First-principles data

SnPb2Mg3Se6 (C2/m), (010) surface, 6.2 Å film by DFT-r2SCAN → surface energy γ 0.61 J m⁻²
orthorhombic InSc3YN5 (Imm2, #44), (010) slab, 6.9 Å slab by PET-OMAD-S (machine-learned potential) → surface energy γ 1.12 J m⁻²
Sn2PbSeTe2 (P3m1), (11-20) surface, 8.8 Å film by DFT-PBE (remark: doubtful: it includes the strain energy of another functional's geometry) → surface energy γ 0.28 J m⁻²
trigonal TiHf2C3 (P-3m1, #164), (10-10) slab, 8.4 Å slab by PET-MAD-S 1.6 (machine-learned potential) → surface energy γ 4.07 J m⁻²
monoclinic LaCN2Cl (P21/m, #11), (010) slab, 6.0 Å slab by SevenNet-0 (machine-learned potential) → surface energy γ 0.46 J m⁻²
FeB-type TiSi (Pnma), (001) surface, 4.9 Å film by SevenNet-0 (machine-learned potential) → surface energy γ 1.92 J m⁻²
orthorhombic AgW2 (Fmmm, #69), (010) slab, 6.6 Å slab by MACE-MPA-0 (machine-learned potential) → surface energy γ 1.79 J m⁻²
orthorhombic NiCoSi2 (Pmc21, #26), (010) slab, 11.7 Å slab by MACE-MPA-0 (machine-learned potential) → surface energy γ 2.96 J m⁻²
hexagonal Cr2WP3 (P-6m2, #187), (11-20) slab, 4.7 Å slab by DFT-r2SCAN (remark: doubtful) → surface energy γ 2.21 J m⁻²
trigonal AlGaInP3 (P3m1, #156), (11-20) slab, 7.9 Å slab by WC (remark: doubtful: it includes the strain energy of another functional's geometry) → surface energy γ 0.78 J m⁻²
pyrite-type nickel disulfide (Pa-3, #205), (001) slab, 11.0 Å slab by DFT-PBE (remark: doubtful: it includes the strain energy of another functional's geometry) → surface energy γ 0.20 J m⁻²
trigonal CSi2 (P-3m1, #164), (10-10) slab, 11.1 Å slab by PET-OMat-S (machine-learned potential) → surface energy γ 1.28 J m⁻²
K2TiF6 (P-3m1), (10-10) surface, 19.8 Å film by DFT-r2SCAN → surface energy γ 0.25 J m⁻²
rhombohedral AlCoO3 (R-3, #148), (0001) slab, 4.3 Å slab by TPSS (remark: doubtful: it includes the strain energy of another functional's geometry) → surface energy γ 1.82 J m⁻²
monoclinic ZnTiTe4 (P2/m, #10), (100) slab, 11.8 Å slab by DFT-PBEsol → surface energy γ 0.08 J m⁻²
Al3AsSb2 (P3m1), (11-20) surface, 6.4 Å film by MACE-MPA-0+D3(BJ) (machine-learned potential) → surface energy γ 0.71 J m⁻²
trigonal AlInNSb (P3m1, #156), (11-20) slab, 7.9 Å slab by MACE-MPA-0 (machine-learned potential) → surface energy γ 0.24 J m⁻²
monoclinic hafnium titanate (C2, #5), (100) slab, 7.3 Å slab by DFT-PBE (remark: doubtful: it includes the strain energy of another functional's geometry) → surface energy γ 0.93 J m⁻²
tetragonal Al3PAs2 (I-4m2, #119), (100) slab, 7.9 Å slab by DFT-r2SCAN (remark: doubtful: it includes the strain energy of another functional's geometry) → surface energy γ 0.91 J m⁻²
MnFe (P4/mmm), (110) surface, 8.6 Å film by DFT-PBE (remark: doubtful: it includes the strain energy of another functional's geometry) → surface energy γ 3.37 J m⁻²
Re2AlB2 (Cmmm), (110) surface, 5.9 Å film by DFT-r2SCAN → surface energy γ 3.04 J m⁻²
beta-pentalithium aluminate, (010) slab, 6.4 Å slab by DFT-r2SCAN → surface energy γ 1.15 J m⁻²
ZrTiCoSi2 (I-4m2), (100) surface, 7.6 Å film by DFT-PBEsol (remark: doubtful: it includes the strain energy of another functional's geometry) → surface energy γ 2.00 J m⁻²
trigonal CV2 (P-3m1, #164), (10-10) slab, 5.0 Å slab by DFT-PBEsol → surface energy γ 3.56 J m⁻²
rhombohedral gallium (R-3m, #166), (0001) slab, 12.3 Å slab by rev-vdW-DF2 (remark: doubtful: it includes the strain energy of another functional's geometry) → surface energy γ 0.70 J m⁻² [measured: Ga (Cmce): mean surface energy 0.767 J/m² (283 to 293 K)]
rhombohedral Ni2ScLuSb2 (R3m, #160), (11-20) slab, 4.3 Å slab by DFT-PBE (remark: doubtful: it includes the strain energy of another functional's geometry) → surface energy γ 1.24 J m⁻²
orthorhombic perovskite strontium hafnate (Pnma, #62), (001) slab, 5.7 Å slab by SevenNet-l3i5 (machine-learned potential) → surface energy γ 1.07 J m⁻²
Ca3H2I4 (I4/mmm), (100) surface, 17.9 Å film by DFT-r2SCAN → surface energy γ 0.16 J m⁻²
B1 strontium telluride, (110) slab, 9.5 Å slab by DFT-PBE → surface energy γ 0.55 J m⁻²
orthorhombic FeAsCl (Pmn21, #31), (010) slab, 17.2 Å slab by DFT-PBE (remark: doubtful: it includes the strain energy of another functional's geometry) → surface energy γ 1.55 J m⁻²
orthorhombic NiPtMo (Imm2, #44), (100) slab, 6.7 Å slab by DFT-PBE (remark: doubtful: it includes the strain energy of another functional's geometry) → surface energy γ 2.72 J m⁻²
cubic HgPdMgLi (F-43m, #216), (110) slab, 4.6 Å slab by DFT-PBE → surface energy γ 0.75 J m⁻²